Within r2SCAN on HSE06 geometries, Nb on Al's site in α-Al2O3 (R-3c) (charge +1, spin 1/2, about C1 symmetry, nucleus: O with 3 Al at 1.86 to 1.99 Å and 1 Nb at 2.01 Å, 2.01 Å from the atom with the most spin) (remark: the sign means little, as η is near 1) is found to have a ¹⁷O quadrupolar coupling constant C<sub>Q</sub> of 2.50 MHz.
N on O's site next to Sn on Hf's site in monoclinic HfO2 (P21/c) (charge 0, spin 1/2, on the O site with 3 Hf at a mean 2.08 Å, about C1 symmetry, nucleus: O with 4 Hf at 2.13 to 2.25 Å, 2.98 Å from the atom with the most spin) was studied in r2SCAN on HSE06 geometries (remark: this charge is never the stable one), where its ¹⁷O quadrupolar coupling constant C<sub>Q</sub> equals -0.70 MHz and its Voronoi spin population of the atom equals 0.014 electrons.
Within PBEsol on HSE06 geometries, the hydrogen–hydrogen complex (H<sub>i</sub>–H<sub>i</sub>) in ZrSiO<sub>4</sub> (zirconium silicate) (I4<sub>1</sub>/amd, #141) (charge +1, spin 1/2, about C1 symmetry, nucleus: O with 1 Si at 1.61 Å and 2 Zr at 2.17 to 2.20 Å, 2.17 Å from the atom with the most spin) (remark: this charge is never the stable one; the sign means little, as η is near 1) is found to have a ¹⁷O quadrupolar coupling constant C<sub>Q</sub> of 2.36 MHz.
The germanium–titanium complex (GeZr–TiZr) in monoclinic zirconia (charge +1, spin 1/2, about C1 symmetry, nucleus: O with 1 Ti at 2.02 Å, 2 Zr at 2.23 to 2.35 Å and 1 O at 2.30 Å, with the most spin) was studied in r2SCAN on HSE06 geometries (remark: a lower, rearranged state exists), where its ¹⁷O quadrupolar coupling constant C<sub>Q</sub> equals -9.68 MHz and its Voronoi spin population of the atom equals 0.660 electrons.
Within r2SCAN on HSE06 geometries, the zirconium–vacancy complex (ZrY–VY) in cubic yttrium oxide (Ia-3, #206) (charge -1, spin 1/2, on the Y site with 6 O at a mean 2.28 Å and the Y site with 6 O at a mean 2.28 Å, about C1 symmetry, nucleus: O with 4 Y at 2.26 to 2.37 Å, 2.76 Å from the atom with the most spin) (remark: this charge is never the stable one) is found to have a ¹⁷O quadrupolar coupling constant C<sub>Q</sub> of -0.81 MHz and a Voronoi spin population of the atom of 0.063 electrons.
Y on Hf's site in HfZrO4 (Pc) (polar orthorhombic phase, Hf and Zr in alternate (001) planes, charge 0, spin 1/2, about C1 symmetry, nucleus: O with 2 Hf at 2.06 to 2.12 Å and 1 Zr at 2.18 Å, 2.7 Å from the atom with the most spin) was studied in r2SCAN on HSE06 geometries (remark: a lower, rearranged state exists; the defect's images may have set the spin's place), where its ¹⁷O quadrupolar coupling constant C<sub>Q</sub> equals 0.78 MHz and its Voronoi spin population of the atom equals 0.061 electrons.